- ZnCuBaP2 [I-4m2, No. 119]: r²SCAN bulk elastic modulus 66 GPa
- PaBa2P3 [C2/m, No. 12]: r2SCAN+rVV10 bulk elastic modulus 61 GPa